Calculated properties

At the a mean-field microkinetic model on rev-vdW-DF2 (worse than guessing on published processes) level, thermal ALD of Ni2Si on Ni-terminated δ-Ni2Si(100) (axes b < a < c) from Ni(iPr-dad)2, then SiHCl3, then H2 (doses: 10 Pa for 2 s then 100 Pa for 10 s then 100 Pa for 10 s, with 5 s purges, iPr-dad: 1,4-diisopropyl-1,4-diazabutadiene) (remark: this model missed its lab check; growth from the precursor alone may be false; the model has no sink for the precursor's carbon, so any that stays limits growth; some by-products' volatility is assumed; self-limited growth) shows a net Ni GPC at 300 °C of 4.8 atoms/nm², a net Si GPC at 300 °C of 2.4 atoms/nm², a net Ni GPC at 400 °C of 1.7 atoms/nm² and a net Si GPC at 400 °C of 0.86 atoms/nm².
At the a mean-field microkinetic model on RPBE//rev-vdW-DF2 (worse than guessing on published processes) level, thermal ALD of NiSi2 on Si-terminated NiSi2(111) from NiCp(NO), then SiHCl3, then H2 (doses: 10 Pa for 2 s then 100 Pa for 10 s then 100 Pa for 10 s, with 5 s purges) (remark: this model missed its lab check; growth from the precursor alone may be false; the model has no sink for the precursor's carbon, so any that stays limits growth; some by-products' volatility is assumed; saturation is unsure, as dense layers rebuild the surface; no growth of NiSi2, with solid Si3N4 favoured; that may be false, as this functional puts deposition too far uphill) shows a net Ni GPC at 200 °C of 0.00 atoms/nm² and a net Si GPC at 200 °C of 0.00 atoms/nm².